Computed values

Q: What does MACE-MPA-0 (machine-learned potential) give for O_Br in Sr2BN2Br (R-3m, no. 166) (1 in 4)?
A: The ΔE_sub is 0.50 eV.

Q: What does r2SCAN+D3(BJ) give for S_Se (6-fold site) in As3SbSe2Te4 (Pm, no. 6) (1 in 8) (remark: doubtful: it includes the strain energy of another functional's geometry)?
A: The ΔE_sub is -0.01 eV.

Task: estimate the r2SCAN meta-GGA result for O_N in ZrNbN2 (P-6m2, no. 187) (1 in 18).
Answer: ΔE_sub -1.38 eV

Task: estimate the PET-MAD-S 1.6 (machine-learned potential) result for Ag_Mg (next to 2 P and 2 Se) in Mg4P2Se (P4/mmm, no. 123) (1 in 16).
Answer: ΔE_sub 1.36 eV

Task: estimate the vdW-DF-cx result for Bi_Sn in SnTiBa2O6 (P4mm, no. 99) (1 in 4) (remark: doubtful: it includes the strain energy of another functional's geometry).
Answer: ΔE_sub 2.97 eV

Task: estimate the PET-OMAD-S (machine-learned potential) result for Zr substituting for Ta in HfTaNb2C4 (P4/mmm) (1 in 4).
Answer: ΔE_sub -0.74 eV

Q: What does r2SCAN meta-GGA give for B_C (site 4 of 6) in MoSiC2 (P3m1, no. 156) (1 in 24) (remark: doubtful: it includes the strain energy of another functional's geometry)?
A: The ΔE_sub is 0.39 eV.

Task: estimate the DFT (PBE) result for Sb_Ge (site 2 of 2) in ordered Ge0.75Si0.25O2 (C2, no. 5) (1 in 6) (remark: doubtful: it includes the strain energy of another functional's geometry).
Answer: ΔE_sub 2.68 eV